Calculated properties

| crystal | symmetry | case | method | remark | result |
|---|---|---|---|---|---|
| ZrCl3 + Br channel of gas-phase ZrCl3Br dissociation | - | - | CCSD(T)//ωB97X-D3(BJ) | not checked against measurements | bond dissociation energy at 0 K 4.20 eV |
| Hf6CoBi2 | P-62m | r2SCAN structure | r2SCAN + Boltzmann transport with a constant relaxation time | this method missed its lab check on Hall coefficients for a constant mean free path; so anisotropic that a polycrystal's value can lie far from the mean | ordinary weak-field Hall coefficient at 295 K (negative if electron-like) (field along a) -1.96 ×10⁻¹⁰ m³/C; ordinary weak-field Hall coefficient at 295 K (negative if electron-like) (field along c) 35.2 ×10⁻¹⁰ m³/C; ordinary weak-field Hall coefficient at 295 K (negative if electron-like) (averaged over directions) 10.4 ×10⁻¹⁰ m³/C |
| an O vacancy in amorphous Ga-Zn oxide (Ga:Zn = 5:1) | - | - | HISS | a learned potential made the glass; leaves out levels buried in the valence band | standard deviation over sites of the filled Kohn-Sham defect level (charge 0) 0.37 eV |
| InAs (F-43m) at 6.25% S occupancy of the As site (1.1×10²¹ S atoms per cm³) | - | periodic array of neutral dopants, at the undoped r2SCAN+rVV10 lattice, no spin-orbit coupling | TASK on r2SCAN geometries | not checked against measurements; the sampled k-points may miss some valleys | Fermi level above the conduction band edge 1.373 eV |
| reaction Al(CH3CH(CH2)CH3)3* → Al(CH3CH(CH2)CH3)2* + CH3CH(CH2)CH3* on Al/Ni-terminated NiAl(110) precovered with 1.8 (Cp) per nm² | - | 1.64 nm² cell | harmonic transition-state theory on r2SCAN+rVV10//rev-vdW-DF2 | the same calculation in rev-vdW-DF2 missed its lab check on clean surfaces' barriers; the saddle has no imaginary mode on a rigid slab; getting through the layer probably has a higher barrier; may be too fast, as any rise to the separated fragments isn't counted | log10 of the reaction probability per collision from the gas (300 °C, if the layer doesn't block it) -2.6 |
| 4H-silicon carbide | P63mc | Si_C-Mg_Si pair, 4H polytype, charge 0, C3v symmetry, atom: the defect's Mg, with 4 C and 4 Si as neighbours | r2SCAN | - | on-site force constant (stiffest axis, with all other atoms held) 18.6 eV/Å²; on-site force constant (middle axis, with all other atoms held) 18.0 eV/Å²; on-site force constant (softest axis, with all other atoms held) 15.5 eV/Å² |
| amorphous InGaZnO4 with 6.9 OH per nm² | - | Zn atom (in HOZn; bonded to O, and to 3 O of the surface) of the adsorbed product of the step O-ZnEt* + H2O → O-Zn(OH)* + C2H6 (earlier: ZnEt2 binds at O-H and loses Et as C2H6), coverage 0.86 per nm² | r2SCAN ΔSCF on r2SCAN+rVV10 geometries | its lab check passed, but had no case like this; one small patch, and a learned potential made the glass; the surface is metastable, as it has a lower form; its calibration, in a metal, may not carry over; the product may have lower forms | core-level Zn 2p3/2 binding energy (from the vacuum level of the adsorbate-free surface, calibrated to one measured line) 1026.83 eV |
| a-ZrO2 between two TiN(001) contacts | - | N atom (bonded to 5 Ti at 2.13 to 2.21 Å and 1 Zr at 2.25 Å; in the electrode's outer plane) in a stack | r2SCAN ΔSCF | atoms' shifts narrowly missed their lab check; one small model of the interface; the stack has a lower, rebuilt form | core-level N 1s binding energy (from the Fermi level, calibrated to one measured line) 397.12 eV; core-level N 1s binding-energy shift (relative to the mean line inside the electrode) -0.03 eV |
| tellurantimony (antimony(III) telluride) | - | Zr_Sb | r2SCAN+rVV10 with HSE06 band edges + a hydrogenic model with r2SCAN's band mass | an unsure finite-size correction; spin-orbit coupling matters here, and is left out; less sure for a partly filled d or f shell; this method missed its lab check | transition level above valence band (+1/0) 0.43 eV; transition level below conduction band (+1/0) 0.00 eV |
| substitutional F on the O site in amorphous In-Zn-O (In:Zn = 1:3) | - | at an O site originally bonded to Zn at 1.96 Å, Zn at 1.96 Å, Zn at 1.99 Å, In at 2.18 Å | HSE06 | a learned potential made the glass; not checked against measurements; one site in one model; may include the glass's own relaxation | transition level below conduction band (+1/-1) -1.57 eV |
| TiN(111) terminated by a full O overlayer where the next N plane would sit, with one H per three O | - | reaction O-H* + MoOF4 → O-MoOF3* + HF, 0.93 nm² cell | RPBE//r2SCAN+rVV10 | r2SCAN+rVV10 missed its lab check on barriers; crowded by its periodic images; the adsorbed molecule is an ion | activation barrier (from the adsorbed state) 0.62 eV |
| RuSi | Pm-3m | W on Si's site | PBEsol | not checked against measurements | formation energy relative to that of W's most stable site (extreme Ru-rich limit, where a native defect costs no energy) 1.10 eV; formation energy relative to that of W's most stable site (extreme Si-rich limit, where a native defect costs no energy) 4.21 eV; formation energy relative to that of W's most stable site (chemical potentials midway between their two extremes) 2.66 eV |
| the reaction Mo(CH3)Cl4* → MoCl4* + CH3* on Mo(321) | - | - | r2SCAN+rVV10//rev-vdW-DF2 | the same calculation in rev-vdW-DF2 missed its lab check; only an estimate, as no saddle converged | activation barrier from the adsorbed reactant 0.06 eV |
| a-In–Ga–Zn–O with cation ratio In:Ga:Zn = 1:1:4 | - | Zn atom (with a share of the trapped electrons; neighbours O at 2.04, 2.11, 2.29 and 2.44 Å; nearest metal Ga at 2.44 Å; 5.19 Å from the defect) at an O vacancy holding one H (charge -1; as H on metal; the missing O was bonded to 2 Ga and 1 Zn; nearest metals Ga at 1.8 Å, Zn at 1.9 Å, Ga at 2.7 Å, Ga at 3.1 Å and Ga at 3.4 Å) | HSE06 ΔSCF on r2SCAN geometries | not checked against measurements; a learned potential made the glass; it may ionize in a larger cell; metals trap two of the electrons, and in HSE06 such forms are almost never as stable as charge +1; without the cell's charged background, about 0.2 eV higher per unit of positive charge | core-level Zn 2p binding-energy shift (relative to its element's mean in the defect-free film) -0.42 eV |
| gaseous HfCl3(OH) | - | name: trichloro(hydroxo)hafnium | ωB97X-D3(BJ) | - | Hirshfeld charge on the Hf atom 0.72 e; Hirshfeld charge on each Cl atom -0.19 e; Hirshfeld charge on the hydroxo ligand -0.15 e |
| a-In–Ga–Zn–O with cation ratio In:Ga:Zn = 2:1:1 | - | O atom (neighbours Zn at 1.87 Å (which has 4 O), In at 2.16 Å (6 O), In at 2.25 Å (5 O), In at 2.26 Å (5 O); 2.75 Å from the defect) at an O vacancy (charge +2; the missing O was bonded to 3 In and 1 Zn; nearest metals In at 2.2 Å, In at 2.2 Å, In at 2.4 Å, Zn at 2.9 Å and In at 3.6 Å), 1 eV broadening, energy scale calibrated to ZnO's measured peak | r2SCAN with a full core hole | not checked against measurements; a learned potential made the glass; includes a lasting rearrangement of the glass | peak cross-section of the O K-edge absorption (1st of 4 peaks) 1.05 Mb; peak cross-section of the O K-edge absorption (2nd of 4 peaks) 0.71 Mb; peak cross-section of the O K-edge absorption (3rd of 4 peaks) 0.48 Mb; peak cross-section of the O K-edge absorption (4th of 4 peaks) 0.49 Mb |